## Co2NiSi3V3 (P3m1), Va_Si^{0} center (next to 1 Co and 3 Ni), 36-atom supercell
r2SCAN+rVV10 results
density of states N(E) averaged over approximately EF ± 0.4 eV: 0.519 states/eV per atom
spin polarization P close to the Fermi level: 29.16 %
total magnetization of the cell: 4.408 μ_B
max. atomic spin moment ms: 1.051 μ_B

## ordered Hf0.5Zr0.25Ti0.25O2 (P1)
PBEsol results
average volume per atom: 11.0 Å3/atom

## wurtzite SeZn (P63mc), H_i^{0} center, 36-atom supercell
PBEsol results
maximum host-atom displacement: 0.190 Å

## CuMgO3 (R-3)
rev-vdW-DF2+U results
max. atomic spin moment ms: 0.493 μ_B

## rock-salt NaBr (Fm-3m), Cl substituting for Br, 1 in 16
PBE results
ΔE_sub: -0.34 eV

## orthorhombic MgN2Si(0 1 0) (Pna21), 16.2 Å thick film
PET-OMat-S (machine-learned potential) results
γ_surf: 1.96 J/m2

## AgAuP2Sr2 (P-6m2)
PBE results
density of states N(E) averaged over approximately EF ± 0.4 eV: 0.079 states/eV per atom

## ordered In0.5Ga0.5S0.5Se0.5, Ge_Ga center in a sheet, 1 of 9 replaced
PBEsol+D3 results
work function: 4.80 eV

## ordered In0.4Ga0.4Al0.2As0.4P0.6 (Cm)
SevenNet-l3i5 (machine-learned potential) results
Voigt–Reuss–Hill shear modulus: 34.47 GPa
Hill-averaged Young's modulus: 86.97 GPa
ω_max(Γ) of the simulation cell: 397.6 cm-1
mixing energy relative to In2Ga2AlP5 and In2Ga2AlAs5 in the Cm structure: -2.092 meV/atom

## CuMgO4Zn2 (Pm)
LDA results
average volume per atom: 11.3 Å3/atom

## CrMoN2 (P-3m1)
PBE results
average volume per atom: 9.1 Å3/atom

## CHfNTi (R3m), C_N^{0} center, 28-atom supercell
MS2 results
density of states N(E) averaged over approximately EF ± 0.4 eV: 0.272 states/eV per atom